With LAK, we obtain for ordered In0.4Al0.6As (R3m) (ε_biax = +3% in the (0001) plane) a directionally averaged hole effective mass (harmonic mean) of 0.207 m₀, a strain energy of 19.78 meV/atom and a mean in-plane stress (negative in compression) of 3.890 GPa.
With revPBE, we obtain for TaTi2LaO8 (I-4m2) (remark: doubtful) a directionally averaged hole effective mass (harmonic mean) of 1.458 m₀.
Calculations on Li4TeO5 (P-1) (-4.5% biaxial strain parallel to (010), zero out-of-plane strain) with DFT (PBEsol) yield a directionally averaged hole effective mass (harmonic mean) of 1.814 m₀, a strain energy of 30.89 meV/atom and a mean in-plane stress (negative in compression) of -12.73 GPa.
Calculations on Si2As2O (Cmc21) with PBEsol+D3(BJ) yield a directionally averaged hole effective mass (harmonic mean) of 0.623 m₀.
With rSCAN, we obtain for ordered Ba0.5Sr0.5ZrO3 (Fm-3m) (remark: doubtful) a directionally averaged hole effective mass (harmonic mean) of 1.242 m₀.
With DFT (PBEsol), we obtain for ordered Cd0.8Hg0.2S (P3m1) (under uniaxial strain of +1.6% in the [0001] direction) a directionally averaged hole effective mass (harmonic mean) of 0.249 m₀, a strain energy of 1.212 meV/atom and an applied uniaxial stress (σ > 0 for tension) of 1.081 GPa.
With DFT (PBE), we obtain for HfSiC2 (P3m1) (-1.5% biaxial strain in the (11-20) plane, other dimensions held) (remark: doubtful) a directionally averaged hole effective mass (harmonic mean) of 0.792 m₀.
With DFT (PBE), we obtain for rhombohedral BTO (R3m) (ε_biax = -2.4% in the (0001) plane) (remark: doubtful) a directionally averaged hole effective mass (harmonic mean) of 1.369 m₀.
With RPBE, we obtain for tin diselenide (I-42d) (remark: doubtful) a directionally averaged hole effective mass (harmonic mean) of 0.607 m₀.
Calculations on ordered PbS0.2Se0.8 (Immm) (under uniaxial strain of +2.4% in the [001] direction) with DFT (r2SCAN) yield a directionally averaged hole effective mass (harmonic mean) of 0.144 m₀, a strain energy of 2.996 meV/atom and an applied uniaxial stress (σ > 0 for tension) of 1.404 GPa.
Calculations on Sn2ZrBa3O9 (P4/mmm) with DFT (PBE) yield a directionally averaged hole effective mass (harmonic mean) of 1.282 m₀.
With AM05, we obtain for Sc5InN6 (Cmmm) (+1% biaxial strain in the (100) plane) (remark: doubtful: the gap is so narrow that the bands may be inverted) a directionally averaged hole effective mass (harmonic mean) of 0.329 m₀.
With DFT (PBE), we obtain for a nanosheet of ordered PbS0.5Se0.5 (remark: doubtful) a directionally averaged hole effective mass (harmonic mean) of 0.167 m₀.
With DFT (PBEsol), we obtain for ordered Sn1.5Ge0.5SiN4 (Pm) (ε_biax = -1.5% in the (001) plane) (remark: doubtful) a directionally averaged hole effective mass (harmonic mean) of 3.613 m₀.
Calculations on AlBiO3 (R3m) (+3% biaxial strain parallel to (0001), zero out-of-plane strain) with mBJ yield a directionally averaged hole effective mass (harmonic mean) of 1.587 m₀.
Calculations on ordered Sc0.5In0.5N (Cm) with WC yield a directionally averaged hole effective mass (harmonic mean) of 0.553 m₀.